DFT results

## MgPb4Se2S3 (space group Imm2)
DFT (r2SCAN) results
remark: doubtful: the cell and its end members may not have kept one structure
alloy formation enthalpy from the Immm parent compounds MgPb4S5 and MgPb4Se5: 6.406 meV per atom